First-principles data

Crystal & Space group & System & Method & Remark & Result \\
\hline
Zn2SnO4 & Cmmm & - & LDA & - & calculated smallest direct gap 0.724 eV \\
Ca$_{2}$ZnGa$_{4}$Al$_{3}$ & P$\bar{4}$m2, tetragonal & neutral Ga vacancy (V$_\text{Ga}$) (site 3 of 3), 30 atoms per supercell, pure elements as reference & HSE06 & doubtful: it includes the strain energy of another functional's geometry & ΔE$_{f}$ 1.4 eV \\
Fe$_{3}$Ge & Fm$\bar{3}$m, cubic & (110) facet, 6.0 Å thick & MGGAC & - & net magnetization 2.0 μB per atom \\
Ti$_{4}$MoC$_{4}$ & I4/m, tetragonal & - & MACE-MPA-0 (machine-learned potential) & - & incompressibility 252 GPa \\
Pb4SnS5 & I4/m & - & PBEsol & - & lowest q = 0 optical phonon frequency ν$_{opt}$ (minus sign if imaginary) -57.59 1/cm \\
ScMn$_{2}$Al$_{5}$ & I4/mmm, tetragonal & neutral Al on the Sc site (Al$_\text{Sc}$), 32-site supercell & HSE06 & - & density of states within about 0.4 eV of the Fermi energy 0.328 states/eV per atom; spin polarisation near the Fermi level -16.64 %; M$_{tot}$ per cell 27.14 μ_B; largest atomic spin magnetic moment 3.704 μ_B \\
TiPt$_{3}$S$_{3}$Te$_{5}$ & Cm, monoclinic & - & vdW-DF & - & density of states within about 0.4 eV of the Fermi energy 0.262 states/eV per atom \\
galena (PbS) & Fm$\bar{3}$m, cubic & Sn substitutional on Pb (Sn$_\text{Pb}$), doped with 3.7% tin & HSE06 & - & unit-cell parameter a 5.963 angstrom; average nearest-neighbor distance at the 6-coordinate dopant site 2.940 angstrom; relative change in mean atomic volume -0.275 % \\
Ti$_{2}$MoCu & Fm$\bar{3}$m, cubic & - & PBEsol & - & density of states within about 0.2 eV of the Fermi energy 0.799 states/eV per atom; average band velocity magnitude at E$_{F}$ 3.453 10⁵ m/s; Hill-averaged shear modulus G$_{H}$ 66.45 GPa; Young's modulus E in the Hill approximation 176.4 GPa; C11 239.5 GPa; C12 135.2 GPa \\
BaPd6Si4 & P-6m2 & - & r2SCAN & - & unit-cell parameter a 7.097 angstrom; cell length c 4.094 angstrom \\
ZrTa$_{2}$Pt$_{2}$Se$_{10}$ & P$\bar{3}$m1, trigonal & neutral Pt vacancy (V$_\text{Pt}$), 45-site supercell & LDA & - & density of states within about 0.4 eV of the Fermi energy 0.381 states/eV per atom \\
SrLa2ZrO6 & R3 & - & SevenNet-0 (machine-learned potential) & - & C44 40.85 GPa; polycrystalline Poisson's ratio ν (Hill average) 0.314 \\